Calculated properties

Task: estimate the DFT (PBEsol) result for P substituting for Ge in GeSi3 [Fmm2] (1 in 8).
Answer: lattice constant a 3.861 Å, lattice constant b 9.475 Å, lattice constant c 9.519 Å, mean distance from the doped site to its 4 nearest neighbours 2.346 Å and change in volume per atom -0.850 %

Q: What does DFT (PBE) give for the (11-20) surface of SnSiC2 [P63mc] (5.0 Å film)?
A: The surface energy is 1.66 J/m².

Q: What does DFT (PBE) give for Ta3NbGe2Se2 [C2]?
A: The density is 10.98 g/cm³, the mean distance to the nearest neighbour is 2.625 Å, the lattice constant a is 4.938 Å, the lattice constant b is 11.65 Å, the lattice constant c is 4.938 Å and the β of the conventional cell is 92.08 °.

Q: What does DFT (PBE) give for TaSiC2 [P63mc]?
A: The lattice constant a is 3.216 Å and the lattice constant c is 11.14 Å.

Q: What does PBE+D3(BJ) give for a neutral Hf vacancy (site 4 of 4) in Hf4S2Se3Te3 [P3m1] (36-atom cell, from the pure elements)?
A: The formation energy is 4.67 eV.

Task: estimate the DFT (PBEsol) result for Hf4Ti4C5 [C2/m].
Answer: volume 13.5 Å³ per atom

Task: estimate the revPBE result for a Na2MnCl4(010) slab [Pbam] (11.7-Å-thick slab).
Answer: largest spin moment on one atom 4.521 μB

Q: What does r2SCAN+rVV10 give for Al substituting for Nb in TaNbS3Se [P3m1] (1 in 4)?
A: The density of states within about 0.4 eV of the Fermi level is 0.493 states/eV per atom.

Q: What does PBEsol+D3(BJ) give for the (100) surface of InGaP2 [Pmn21] (6.0 Å film)?
A: The calculated smallest direct gap is 0.606 eV.
Experiment gives bulk Ga0.5In0.5P (alloy, F-43m) a band gap of 1.85 eV (direct).

Task: estimate the r2SCAN meta-GGA result for the (100) surface of LaCuAl3 [I4mm] (8.6 Å film).
Answer: work function 3.95 eV

Task: estimate the PW91 result for an InGaAl3As5(11-20) slab [R3m] (8.2-Å-thick slab).
Answer: ionization energy 5.16 eV

Q: What does r2SCAN+rVV10 give for C_P (next to 3 Ba and 6 Li) in LiBaP [P31m] (1/9 substitution)?
A: The net spin moment of the cell is 1 μB and the largest spin moment on one atom is 0.468 μB.

Task: estimate the r2SCAN meta-GGA result for a CdSb(010) slab [Pbca] (8.2-Å-thick slab).
Answer: electron affinity 3.75 eV

Task: estimate the MACE-MPA-0+D3(BJ) (machine-learned potential) result for a Mg5CdO6(100) slab [C2/m] (4.6-Å-thick slab).
Answer: surface energy 2.67 J/m²

Task: estimate the DFT-LDA result for a neutral Si vacancy (next to 4 Co, 2 Ni and 2 Si) in CoNiSi2 [Pmc21] (32-atom cell, from the pure elements) (remark: doubtful: it includes the strain energy of another functional's geometry).
Answer: formation energy 3.81 eV

Q: What does HSE06@PBE give for the (0001) surface of lonsdaleite (C) [P63/mmc] (6.2 Å film, hydrogen-capped)?
A: The calculated smallest direct gap is 3.369 eV.
Measurements on bulk C (diamond, Fd-3m) find a smallest direct gap of 7.02 eV (single crystal, 295 K, reflectance).